Calculated properties

## vacuum-separated HfO2 (001) slab containing 6 cation planes and constructed from the tetragonal structure (space group P42/nmc), clean surfaces, biaxial strain ε = -1.5%, indices of the 3.6 × 3.6 × 5.2 Å bulk cell
r2SCAN+rVV10 results
remark: not checked against measurements; it may have no barrier to the lower form; only metastable
surface energy (mean of both faces, relative to the equally strained crystal): 1.7 J/m²
energy relative to the bulk monoclinic (P21/c) phase without strain: 605.5 meV per cation
energy above the lowest structure found for this film: 26 meV per cation
magnitude of the difference between its faces' vacuum levels: 0.00 eV